the aqueous cleavage of the Ge-O bond of Ge(OH)3-OSiH3 (a cluster model of SiGe's oxide) by H3PO4, 2 further explicit waters, etchant at 1 mol/L, a second alternative to the lowest path found, associative path | LC-ωPBE-D3(BJ)/SMD//B3LYP-D4 (remark: this method missed its lab check) | Δ‡G at 25 °C (greatest increase from the reactants or any preceding local minimum) 47.4 kJ/mol
aqueous oxidation of the Si-Si bond of SiH2(NH2)-SiH3 (a cluster model of silicon-rich nitride) by HO2⁻, 3 further explicit waters, etchant at 1 mol/L, multistep oxidation | ωB97M-V/SMD//B3LYP-D4 (remark: this method missed its lab check) | ΔG of the reactant complex vs. separated reactants (25 °C) 15.7 kJ/mol | Gibbs energy of activation Δ‡G for TS1 measured from the isolated reactants (formation of the Si-O bond, 25 °C) 30.0 kJ/mol | ΔG(IM1) vs. separated reactants (bond intact, 25 °C) 19.4 kJ/mol | ΔG‡_TS2 vs. infinitely separated reactants, Si-O formation with Si-O scission, 25 °C 39.0 kJ/mol | relative free energy at 25 °C of the adduct formed as the second intermediate, with the sum of the isolated reactants set to zero 6.9 kJ/mol | Gibbs energy of the third transition state relative to the separated reactants (Si-O forms, Si-Si breaks and O-O breaks, 25 °C) 36.4 kJ/mol
zinc-blende InP, silicon substitutional on indium next to an oxygen substitutional on phosphorus, charge 0, atom: P with 1 Si at 2.28 Å and 3 In at 2.58 to 2.62 Å, 2.3 Å from the defect | PBEsol ΔSCF on r²SCAN geometries (remark: such values missed their lab check, which had only other elements; one k-point can split like atoms by about 0.3 eV) | P 2p BE shift vs. pristine crystal 0.28 eV
W in Im-3m, ordered alloy with Sn on 1 of 16 W sites, neutral W15Sn cell of symmetry Pm-3m, in tension along [100], other stresses relaxed | r2SCAN | transverse strain along [010] at 1% tensile strain -0.3 % | transverse strain along [010] at 2.5% tensile strain -0.7 % | transverse strain along [010] at 5% tensile strain -1.5 % | transverse strain along [010] at 7.5% tensile strain -2.2 % | transverse strain along [010] at 10% tensile strain -3.0 % | transverse strain along [010] at 12.5% tensile strain -3.9 %
TiAlN2 in I41/amd, #141, interstitial helium, another low site, He next to 1 Al and 2 N, 0.95 Å from the nearest ideal Al site | r2SCAN | net Bader charge of helium -0.11 e | He Bader volume 3.4 Å3
α-quartz SiO2(0001) with 9.7 geminal silanols per nm², F-substituted at 9.7 OH sites per nm², one impact of a neutral 25 eV Ar atom, incident along the normal, aimed at a point 0.1 Å from the highest Si atom, on a line that passes 0.91 Å from F 1.3 Å above the top and 0.10 Å from Si at the top, slab at 0 K, at the moment of the greatest force on the projectile | r²SCAN molecular dynamics (remark: the total energy wasn't well conserved; one trajectory, not a mean) | kinetic energy (KE) of the impinging particle 15.19 eV
a-In-Zn-O (cation ratio In:Zn = 1:2), Zn atom (bonded to 4 O; 3.15 Å from the defect) at an O vacancy with one H 2.5 Å away (charge -1; as H on metal; the missing O was bonded to 1 In and 3 Zn; the metals nearest to the vacant site are In at 1.6 Å, Zn at 1.8 Å, Zn at 1.8 Å, Zn at 2.1 Å and In at 3.4 Å) | LAK on r²SCAN geometries (remark: such values missed their lab check; a learned potential made the glass; it may ionize in a larger cell; metals trap two of the electrons, and in HSE06 such forms are almost never as stable as charge +1) | ⁶⁷Zn quadrupolar coupling constant C_Q 16.4 MHz
single Nb-for-Si substitution 5.0 Å under the mixed Ni–Si termination of NiSi(010), axes b < a < c | r²SCAN+rVV10 on rescaled rev-vdW-DF2 geometries (remark: the same calculation in rev-vdW-DF2 missed its lab check on pure metals) | substitution energy of Nb for Si relative to bulk Nb and bulk Si 1.98 eV